Simulation summary

Au2HgTl2Bi in R3m by DFT-r2SCAN => volumetric mass density 12.39 g/cm^3, atomisation energy per atom 2.31 eV atom⁻¹, DOS at the Fermi level 0.335 per eV per atom
CsVO3 in Pbcm by r2SCAN+rVV10 => volumetric mass density 4.13 g/cm^3, formation energy ΔE_cp relative to the most competing phases -22 meV atom⁻¹, atomisation energy per atom 5.44 eV atom⁻¹